Calculated properties

When Ca on Ba's site in rhombohedral BaTiO3 in R3m is calculated with HSE (remark: this charge state isn't settled), the d_NN(Ca–O) at q = +4 is 2.36 Å and the Ca off-site displacement, q = +4 is 0.51 Å.